DFT results

zincblende SiGe, V_Ge-V_Si associate, an ordered alloy, charge -2, spin 1, about Cs symmetry, nucleus: Ge with 4 Si at 2.40 to 2.43 Å, 4.06 Å from the atom with the most spin, mean of 2 alike by HSE06 -> N↑ − N↓ in the atom's Voronoi cell 0.032 electrons, s-orbital spin population in the atom's PAW sphere 0.004 electrons, Np↑ − Np↓ in the atom's PAW sphere 0.016 electrons, Nd↑ − Nd↓ in the atom's PAW sphere 0.001 electrons
free-standing (111) slab of polar orthorhombic (Pca21) ZrO₂ with 3 cation layers, polar axis: c, adsorbed H₂O: 4 per face, cell area: 46 Å² by r²SCAN+rVV10 (remark: not checked against measurements) -> average M–OH bond length for OH attached to 1 metal center at the P− surface 2.13 Å, mean atoms-in-molecules (AIM) charge of OH linked to 1 cation on the negatively poled face -0.68 e, d_avg(OH–cation) for 2-fold coordination at the negative polar surface 2.21 Å, average net Bader charge of 2-fold cation-coordinated OH at the negative polar surface -0.70 e, mean Bader charge of H2O bound to no cations (at the polarization's negative face) -0.01 e, average M–H₂O bond length for H₂O attached to 1 metal center at the P− surface 2.30 Å
monoclinic HfO₂, space group P21/c, doped with scandium (6.25% of cation sites) and containing 1.56% compensating oxygen vacancies, lattice-matched to the polar phase's (111) plane under -1% biaxial strain, own minimum-energy orientation, cation disorder from a single Hf₃₀Sc₂O₆₃ SQS by r2SCAN (remark: not checked against measurements; the monoclinic phase is strongly distorted) -> mean static dielectric constant at fixed strain 21.8, static out-of-plane κ at fixed strain, long axis ≈55° and twofold axis ≈55° from the film normal, normal within its acute angle 20.6, average high-frequency dielectric constant ε∞ 4.51, lowest eigenvalue of the clamped static dielectric tensor 15.1, ε2^S (static, ε1^S ≤ ε2^S ≤ ε3^S, principal values) 21.1, largest principal low-frequency dielectric constant, clamped (fixed strain) 29.3
Mo (No. 229), argon replacing molybdenum at the pure screw (1/2)⟨111⟩ dislocation, b = 1/2⟨111⟩, line direction ⟨111⟩, defect spacing of 8.1 Å along the line by PBEsol -> dNN(Ar) at the dislocation core 2.56 Å, Löwdin atomic charge of Ar at the dislocation core 0.42 e, lowest-energy site to core center distance 1.3 Å, Voronoi excess volume of its most favourable core site before segregation 3.3 %
clean tungsten (110) surface, reaction [S]* + Hf(OiPr)4 → OiPr* + [S]Hf(OiPr)3* (Hf(OiPr)4 = tetraisopropoxohafnium) at a full inhibitor layer of butanethiol (bound by BuSH → C4H9* + S* + ½ H2; 2.7 per nm²), supercell area 1.48 nm², p_gas = 10 Pa by transition-state theory on rev-vdW-DF2//r²SCAN+rVV10 (remark: not checked against measurements; an unconfirmed saddle; its electronic state is in doubt; the product can fall back, so it assumes a further step that takes 1 s; with estimated vibrations) -> log10 of the net rate per site in s⁻¹ at 150 °C, for this reaction in the absence of competing ones -21.0, log10 of the net rate per site in s⁻¹ at 250 °C, for this reaction in the absence of competing ones -20.6, log10 of the net rate per site in s⁻¹ at 350 °C, for this reaction in the absence of competing ones -20.3
polar orthorhombic (Pca21) HfO₂ with Sr on 3.12% of the cation sites and compensating vacancies on 1.56% of the O sites, film orientation (111), +1% biaxial strain, Hf₃₁SrO₆₃ simulation cell, one quasi-random structure by PBEsol (remark: not checked against measurements) -> mean static dielectric constant at fixed strain 23.4, κ along the surface normal of the film (static, fixed strain) 22.8, average high-frequency dielectric constant ε∞ 5.07, κ along the long axis a (static, fixed strain) 20.9, static relative permittivity εr along the b axis at constant strain 25.2, clamped static relative permittivity along the polar axis c 24.0
amorphous indium gallium zinc oxide with an atomic ratio of In:Ga:Zn = 2:1:3, Zn atom (bonded to 4 O; 3.49 Å from the defect) at interstitial H (charge -1; as a hydroxyl; nearest metals Zn at 2.5 Å, Zn at 2.6 Å, In at 2.7 Å, In at 2.9 Å and Zn at 2.9 Å) by r2SCAN (remark: not checked against measurements; a learned potential made the glass; it may ionize in a larger cell; metals trap two of the electrons, and in HSE06 such forms are almost never as stable as charge +1; without the cell's charged background, about 0.2 eV higher per unit of positive charge; with the core hole its sign may differ) -> initial-state ΔBE(Zn 1s) vs. the Zn mean in the defect-free film -0.12 eV, initial-state ΔBE(Zn 1s) vs. the same atom without the defect -0.08 eV
AsH3 adsorbed on Si(100)-(2×1), with one OH and one H on each dimer, and every OH on the same side of the row, coverage 0.85 per nm², intact by r²SCAN+rVV10 (remark: not checked against measurements) -> binding energy to the surface (negative if bound) -0.27 eV
acetone adsorbed on hydroxylated anatase TiO2(001), with 4.7 terminal OH per nm², coverage 0.78 per nm², reacted: C3H7O2 (with OH from the surface, on Ti) by rev-vdW-DF2//r²SCAN+rVV10 (remark: not checked against measurements; the real surface's reconstruction is left out; other products may be lower) -> reactive chemisorption energy, gas-phase reference (negative = exothermic) -0.80 eV
FeOCl⁻ + Cl dissociation channel of electron attachment to an isolated FeOCl₂ molecule by CCSD(T)//ωB97X-D3(BJ) (remark: not checked against measurements; some of this molecule's thresholds have a large triples correction) -> 0 K thermochemical threshold energy -0.13 eV
a single Cu adatom on Cu(111) with Mn in a quarter of its top layer by PBEsol (remark: the added element's arrangement is assumed) -> d_min(adatom–Cu) at the lowest-energy adsorption site 2.35 Å, adsorption height at the most stable site, measured from the clean surface's topmost atom 1.66 Å, Bader charge at the preferred adsorption site 0.00 e, unsigned Hirshfeld spin moment of the adatom in its ground-state adsorption site 0.00 μ_B
the reaction CH3CHC* → CH2CHC* + H* on Si-terminated Mo3Si(110) by harmonic transition-state theory on optB88-vdW//rev-vdW-DF2 (remark: the same calculation in rev-vdW-DF2 missed its lab check on barriers) -> decadic logarithm of the forward rate coefficient in s⁻¹ at 200 °C 2.8, decadic logarithm of the forward rate coefficient in s⁻¹ at 300 °C 4.5, decadic logarithm of the forward rate coefficient in s⁻¹ at 400 °C 5.8, log10 of the reverse reaction rate per site in s⁻¹ at unit coverages and 300 °C 7.8